DFT results

rhombohedral Ca$_2$Pt$_3$O$_8$ (0001)/SiC (111)A [F-43m] interface, lattice match 2 by r2SCAN+rVV10 => work of separation 3.80 J/m², shortest distance across 1.65 Å, interface dipole -1.96 eV
hexagonal NbN (10-11)/palmierite-type Ba$_3$V$_2$O$_8$ (0001) interface, lattice match 3 by r2SCAN+rVV10 (remark: this method failed a lab check: work of separation) => work of separation 1.28 J/m²
cubic HfO$_2$ (111)/hexagonal AlN (0001)A interface by r2SCAN+rVV10 => work of separation 3.17 J/m², shortest distance across 1.70 Å, interface dipole -1.35 eV
face-centered cubic Au (110)/orthorhombic Sr$_2$Si (010) interface, lattice match 2 by r2SCAN+rVV10 (remark: this method failed a lab check: work of separation) => work of separation 2.53 J/m²
Fd-3m ZnGa2O4(110) on Pmmn CrSBr(001) by r2SCAN+rVV10 => work of separation 0.330 J/m², shortest distance across 2.90 Å, interface dipole 1.31 eV
cubic PbS (110)/cubic InP (110) interface, lattice match 2 by r2SCAN+rVV10 => work of separation 1.04 J/m², shortest distance across 2.57 Å, interface dipole -0.753 eV
hexagonal NiAs (10-10)/cubic CaS (100) interface by r2SCAN+rVV10 (remark: this method failed a lab check: work of separation) => work of separation 0.473 J/m²
L-Mg$_2$NF (001)/cubic BaZrO$_3$ (100) interface by r2SCAN+rVV10 => work of separation 2.73 J/m², shortest distance across 2.04 Å, interface dipole -0.372 eV
CuAu-type NbIr (110)/cubic BaO (100) interface by r2SCAN+rVV10 (remark: this method failed a lab check: work of separation) => work of separation 2.36 J/m²
orthorhombic YSi (010)/sillenite-type Bi$_{12}$GeO$_{20}$ (110) interface by r2SCAN+rVV10 (remark: this method failed a lab check: work of separation) => work of separation 2.21 J/m²
orthorhombic BiTaO$_4$ (010)/orthorhombic LaBO$_3$ (011) interface by r2SCAN+rVV10 => work of separation 1.62 J/m², shortest distance across 2.40 Å, interface dipole 0.540 eV
C2/c Cu6Sn5(110) on Fm-3m TiC(100) by r2SCAN+rVV10 => work of separation 1.95 J/m², shortest distance across 1.92 Å, contact potential -0.153 eV